{"formula": "L12 GaPt₃", "case": "under uniaxial strain of +4.5% in the [001] direction, other dimensions fixed", "xc": "MACE-MPA-0 (machine-learned potential)", "energy relative to the unstrained cell [meV/atom]": 23.13, "uniaxial stress, positive in tension [GPa]": 10.25}
{"formula": "Sr2GaTaO6", "sg": "I4/m", "case": "-2% uniaxial strain along [001]", "xc": "PBE", "energy relative to the unstrained cell [meV/atom]": 3.147, "uniaxial stress, positive in tension [GPa]": -4.163}
{"formula": "InGaO₃ (indium gallium oxide)", "sg": "R3c, #161", "case": "-1.5% biaxial strain parallel to (0001)", "xc": "PBEsol", "energy relative to the unstrained cell [meV/atom]": 6.472, "mean in-plane stress, positive in tension [GPa]": -6.077}
{"formula": "TaVO₄ (tantalum vanadium oxide)", "sg": "Cmmm, #65", "case": "+1.6% biaxial strain parallel to (001)", "xc": "LDA", "remark": "doubtful: it includes the strain energy of another functional's geometry", "energy relative to the unstrained cell [meV/atom]": 23.21}